{"formula": "Ag5Cd3MnAlGe2Te6Se6", "sg": "P1", "xc": "r2SCAN+rVV10", "theoretical density [g cm⁻³]": 5.69, "energy above the lowest-energy combination of other phases [meV atom⁻¹]": 60, "cohesive energy [eV atom⁻¹]": 3.11}
{"formula": "La5YIr3", "sg": "Cm", "xc": "r2SCAN meta-GGA", "theoretical density [g cm⁻³]": 8.12, "energy above the lowest-energy combination of other phases [meV atom⁻¹]": 19, "cohesive energy [eV atom⁻¹]": 5.69, "density of states at the Fermi level [per eV per atom]": 0.83}
{"formula": "AuHg2", "sg": "P63/mmc", "xc": "r2SCAN+rVV10", "theoretical density [g cm⁻³]": 15.78, "energy above the lowest-energy combination of other phases [meV atom⁻¹]": 98, "cohesive energy [eV atom⁻¹]": 1.68, "density of states at the Fermi level [per eV per atom]": 0.29}
{"formula": "Fe9Al", "sg": "P4/nmm", "xc": "r2SCAN meta-GGA", "theoretical density [g cm⁻³]": 7.36, "energy above the lowest-energy combination of other phases [meV atom⁻¹]": 56, "cohesive energy [eV atom⁻¹]": 4.59, "density of states at the Fermi level [per eV per atom]": 0.74}
{"formula": "Sc4In2N3", "sg": "R-3m", "xc": "r2SCAN meta-GGA", "theoretical density [g cm⁻³]": 5.39, "cohesive energy [eV atom⁻¹]": 5.48, "density of states at the Fermi level [per eV per atom]": 0.287}
{"formula": "LuPtAs", "sg": "P-6m2", "xc": "r2SCAN meta-GGA", "theoretical density [g cm⁻³]": 12.69, "cohesive energy [eV atom⁻¹]": 5.53, "density of states at the Fermi level [per eV per atom]": 0.339}
{"formula": "Ag2HgSiSe2S2", "sg": "C2", "xc": "r2SCAN meta-GGA", "theoretical density [g cm⁻³]": 5.80, "energy above the lowest-energy combination of other phases [meV atom⁻¹]": 37, "cohesive energy [eV atom⁻¹]": 3.09}
{"formula": "skutterudite BaPt4Ge12", "case": "ISPIN = 1", "xc": "r2SCAN meta-GGA", "theoretical density [g cm⁻³]": 8.97, "cohesive energy [eV atom⁻¹]": 4.56, "density of states at the Fermi level [per eV per atom]": 0.508}
{"formula": "Ta4Au2C3", "sg": "P-3m1", "xc": "r2SCAN meta-GGA", "theoretical density [g cm⁻³]": 15.77, "energy above the lowest-energy combination of other phases [meV atom⁻¹]": 1, "cohesive energy [eV atom⁻¹]": 7.35, "density of states at the Fermi level [per eV per atom]": 0.24}
{"formula": "Ag8Ta7TeF48", "sg": "Amm2", "xc": "r2SCAN meta-GGA", "theoretical density [g cm⁻³]": 5.57, "energy above the lowest-energy combination of other phases [meV atom⁻¹]": 15, "cohesive energy [eV atom⁻¹]": 4.72}
{"formula": "Zr5RuN3", "sg": "P4/mmm", "xc": "r2SCAN meta-GGA", "theoretical density [g cm⁻³]": 7.65, "energy above the lowest-energy combination of other phases [meV atom⁻¹]": 41, "cohesive energy [eV atom⁻¹]": 6.90, "density of states at the Fermi level [per eV per atom]": 0.42}
{"formula": "WRu2Zn", "sg": "Fm-3m", "xc": "GGA-PBEsol", "theoretical density [g cm⁻³]": 13.52, "energy above the lowest-energy combination of other phases [meV atom⁻¹]": -28, "density of states at the Fermi level [per eV per atom]": 0.15}